Calculated properties

zinc-blende SiGe (space group F4̄3m, No. 216), S-for-Si substitution (S(Si)), an ordered alloy, charge +2, atom: Ge with 3 Si at 2.41 Å and 1 S at 2.51 Å, 2.5 Å from the defect; r2SCAN ΔSCF (remark: such values missed their lab check; one k-point can split like atoms by about 0.3 eV); initial-state part of the Ge 2p shift (relative to the perfect crystal) 1.23 eV
diamond-cubic Ge (space group Fd3̄m, No. 227), Si–O complex (Si(Ge)–Oᵢ), at the measured lattice, charge 0, atom: Ge with 1 O at 1.79 Å and 3 Ge at 2.42 Å, 1.8 Å from the defect; r2SCAN ΔSCF (remark: such values missed their lab check; one k-point can split like atoms by about 0.3 eV); initial-state part of the Ge 2p shift (relative to the perfect crystal) 0.10 eV; final-state (screening) part of the Ge 2p shift (relative to the perfect crystal) 0.27 eV